Simulation summary

Compound, Symmetry, Case, Functional, Remark, Result
tetragonal Zn₂CdS₃, #119, "As incorporated on the S sublattice (AsS) (next to 2 Cd and 2 Zn), on 1 of 15 sublattice sites", r²SCAN+D3(BJ)-ATM, -, total spin magnetic moment of the cell 1 μ_B; maximum spin magnetic moment on a single atom 0.253 μ_B
orthorhombic Al₃NiPtTi, #38, -, GGA-PBE, doubtful: it includes the strain energy of another functional's geometry, heat of formation -0.6 eV atom⁻¹
monoclinic AlGaIn₂N₄, #4, -, PBE+D3, -, computed maximum bandgap in the neighbourhood of the Fermi energy 0.925 eV; computed energy gap between occupied and unoccupied states 0.925 eV
trigonal NiPdCo, #156, -, PET-OMat-S (machine-learned potential), -, heat of formation 0.1 eV atom⁻¹
monoclinic PdPtSe₄, #10, "neutral Pd antisite on the Se site (PdSe) (next to 2 Pd and 1 Pt), 24-atom supercell, referenced to the pure elements", optB88-vdW, doubtful: it includes the strain energy of another functional's geometry, formation energy E_f 0.8 eV
RuCoNiGe6, P3m1, "(11-20) surface, 8.1 Å film", GGA-PBE, -, electronic density of states near the Fermi level (within about 0.2 eV) 0.631 states/eV per atom
Pt3SSe5, -, "N substituting for S in a sheet, 1 in 4", DFT-LDA, doubtful: it includes the strain energy of another functional's geometry, substitutional energy 2.7 eV
monoclinic AlSc₃N₄, #12, "(010)-oriented surface, 6.2 Å slab", r²SCAN, "doubtful: the cells may differ in a second way, such as a distortion that only some of them made, so their differences needn't come from the stated change", specific surface energy 2.6 J m⁻²